Computed values

crystal, space group, system, theory, remark, result
"Si(100)-(2×1), with one OH and one H on each dimer, and every OH on the same side of the row", -, "gain peak (mostly the antisymmetric C-H stretch of CH3 bonded to Si) in the infrared difference spectrum (after less before, reacting groups only, field normal to the surface, 20 cm-1 line width) of the step O-H* + SiMe3(NMe2) → O-SiMe3* + HNMe2, 1.2 nm² cell", r2SCAN+rVV10, the product may have lower forms, harmonic wavenumber 3097 cm-1
clean Si0.25Ge0.75(001)-2×1, -, "band of the antisymmetric deformation of SiH3 bonded to Si (2 modes per cell) at the reacting site after the step SiH4(g) → SiH3* + H* (at the two atoms of one dimer (bare Si and bare Si)), in-plane cell area of 2.5 nm²", PBEsol, the product may have lower forms, harmonic wavenumber (intensity-weighted mean) 886 cm-1
Q³ α-cristobalite SiO2(101) surface (4.9 SiOH nm⁻²), -, "band of the bend of OH bonded to two Hf (mixed with the Hf-O stretch of OH bonded to two Hf; the lower in wavenumber of 2 such; one mode per cell) at the reacting site after the step Hf-O-H* + HfCl4 → Hf-O-HfCl3* + HCl (earlier: HfCl4 binds at O-H and loses Cl as HCl, then H2O replaces the grafted group's Cl with OH, releasing HCl (three times)), in-plane cell area of 1.6 nm²", r2SCAN+rVV10, such values missed their lab check in r2SCAN+rVV10; the product may have lower forms, harmonic wavenumber 472 cm-1
gaseous RhH2Cl, -, name: chlorodihydridorhodium, ωB97X-D3(BJ), "a species has a lower, rearranged form", harmonic wavenumber (mode 1 of 6 in ascending order) 424 cm-1; harmonic wavenumber (mode 2 of 6 in ascending order) 567 cm-1; harmonic wavenumber (mode 3 of 6 in ascending order) 576 cm-1; harmonic wavenumber (mode 4 of 6 in ascending order) 740 cm-1; harmonic wavenumber (mode 5 of 6 in ascending order) 2325 cm-1; harmonic wavenumber (mode 6 of 6 in ascending order) 2375 cm-1
monoclinic ZrO2, P21/c, "Ge on Zr's site next to N on O's site, charge +3, at a 3-fold site of O, C1 symmetry, local vibrational mode: the only one", PBEsol at r2SCAN's lattice, "its lab check passed, but had no case like this", harmonic wavenumber 987 cm-1
4H-SiC, P63mc, "B on Si's site next to F on C's site, 4H polytype, charge 0, Cs symmetry, local vibrational mode: the 2nd highest of 2, mainly a stretch of Si-F, in a phonon gap", r2SCAN, "its lab check passed, but had no case like this", harmonic wavenumber 713 cm-1; harmonic wavenumber (¹³C in place of ¹²C at a nearby C) 701 cm-1
saturated AlN(10-10) with one Al–NH2 bond per topmost Al and one N–H bond per topmost N, -, "band of the symmetric N-H stretch of weakly hydrogen-bonded NH2 bonded to Al (6 modes per cell) at the reacting site before the step N-H* + MoO2Cl2 → N-MoO2Cl* + HCl, in-plane cell area of 0.9 nm²", r2SCAN+rVV10, -, harmonic wavenumber (intensity-weighted mean) 3444 cm-1; harmonic wavenumber with D in place of H 2496 cm-1
clean Co(0001), -, "band of the S-C stretch of CH2 bonded to C and S (mixed with the skeletal bend at CH2 bonded to C and S; one mode per cell) at the reacting site after the step EtSH → SEt* + H* (EtSH dissociates at a bond to H), in-plane cell area of 0.8 nm²", r2SCAN+rVV10, such values missed their lab check in r2SCAN+rVV10; the product may have lower forms, harmonic wavenumber 603 cm-1; harmonic wavenumber with D in place of H 574 cm-1
2H-WS2, P63/mmc, "vacancy of S next to interstitial H, 2H polytype, at the measured lattice, charge +1, C3v symmetry, local vibrational mode: the highest of 2", r2SCAN, -, harmonic wavenumber 1108 cm-1; harmonic wavenumber (D in place of the defect's H) 786 cm-1
gaseous IrF2Cl⁻, -, "doublet, anion of: chlorodifluoroiridium", ωB97X-D3(BJ), a ground state's spin is unsure, harmonic wavenumber (mode 1 of 6 in ascending order) 96 cm-1; harmonic wavenumber (mode 2 of 6 in ascending order) 144 cm-1; harmonic wavenumber (mode 3 of 6 in ascending order) 220 cm-1; harmonic wavenumber (mode 4 of 6 in ascending order) 383 cm-1; harmonic wavenumber (mode 5 of 6 in ascending order) 551 cm-1; harmonic wavenumber (mode 6 of 6 in ascending order) 577 cm-1
"otherwise H-covered Ge(001)-2×1, with its top layer of Si", -, "band of the bend of SiH bonded to two Ge (mixed with the bend of H bonded to two Si; the lower in wavenumber of 2 such; one mode per cell) at the reacting site after the step Cl* + H* → HCl(g) (with both atoms from the first of two neighbouring top atoms that aren't dimerised (SiH-Cl and SiH-H); each site atom also has an outer H), in-plane cell area of 2.6 nm²", PBEsol, the product may have lower forms, harmonic wavenumber 385 cm-1
β-Si3N4(0001) surface terminated with 6.0 NH2 and 6.0 NH per nm², -, "band of the antisymmetric Mo-C stretch of C bonded to Mo and O (mixed with the skeletal bend at C bonded to Mo and O; 2 modes per cell) at the reacting site after the step Mo(CO)6 → Mo(CO)5* + CO, in-plane cell area of 1.5 nm²", PBEsol, such values missed their lab check in r2SCAN+rVV10; the product may have lower forms, harmonic wavenumber (intensity-weighted mean) 421 cm-1
"hydroxylated α-Al2O3(0001), with 15.3 bridging OH per nm²", -, "band of the bend of OH bonded to two Al (one mode per cell) at the reacting site after the step O-MoF5* + H2O → O-MoF4(OH)* + HF (earlier: MoF6 binds at O-H and loses F as HF), 1.4 nm² cell", PBEsol, "such values missed their lab check in r2SCAN+rVV10; the product may have lower forms; less sure, as it couples to atoms that were held", harmonic wavenumber 941 cm-1
(-111) facet of monoclinic HfO2 hydroxylated to 2.3 terminal and 2.3 bridging OH sites per nm², -, "band of the N-H stretch of NH bonded to C and Hf (one mode per cell) at the reacting site after the step OH* + aniline → NHPh* + H2O, in-plane cell area of 1.3 nm²", r2SCAN+rVV10, such values missed their lab check in r2SCAN+rVV10; the product may have lower forms, harmonic wavenumber 3490 cm-1; anharmonic wavenumber (Morse estimate) 3328 cm-1; harmonic wavenumber with D in place of H 2551 cm-1
IGZO, "P2/m, No. 10", "Si dopant on a Ga site paired with an In-site vacancy (SiGa–VIn), Ga and Zn ordered in rows, charge -2, C1 symmetry, local vibrational mode: the 3rd highest of 4", HSE06 at r2SCAN's lattice, "its lab check passed, but had no case like this", harmonic wavenumber 830 cm-1
gaseous TaHCl2⁻, -, "quartet, anion of: dichlorohydridotantalum", ωB97X-D3(BJ), a ground state's spin is unsure, harmonic wavenumber (mode 1 of 6 in ascending order) 64 cm-1; harmonic wavenumber (mode 2 of 6 in ascending order) 126 cm-1; harmonic wavenumber (mode 3 of 6 in ascending order) 303 cm-1; harmonic wavenumber (mode 4 of 6 in ascending order) 312 cm-1; harmonic wavenumber (mode 5 of 6 in ascending order) 415 cm-1; harmonic wavenumber (mode 6 of 6 in ascending order) 1647 cm-1